{"formula": "Pt2AuZn", "sg": "R-3m, No. 166", "xc": "r2SCAN", "bare Drude plasma energy [eV]": 7.13, "lowest unscreened intraband plasma energy over electric-field directions [eV]": 6.09, "ħω of the lowest plasmon [eV]": 22.30, "plasmonic quality factor −ε_1/ε_2 at 633 nm": 0.76, "solar absorptance at zero transmittance [%]": 31, "visible light transmission (VLT) through a 10 nm film [%]": 32}
{"formula": "RbK2PuO5", "sg": "Immm, No. 71", "xc": "r2SCAN+U", "magnetic moment per atom [μB/atom]": 0.00}